First-principles data

Formula  Space group  Case  experimental value  Functional  Remark  Surface energy per unit area [J m-2]
K2BrI  P4/mmm  (110) surface, 11.9 Å film  -  PBE+rVV10L  doubtful: it includes the strain energy of another functional's geometry  0.20
rock salt HfC  Fm3̄m, #225  (0 0 1)-oriented surface, 11.5 Å thick  HfC (phase not stated): mean surface energy = 2.13 J/m² (1723 K, multiphase equilibrium)  PET-MAD-S 1.6 (machine-learned potential)  -  1.82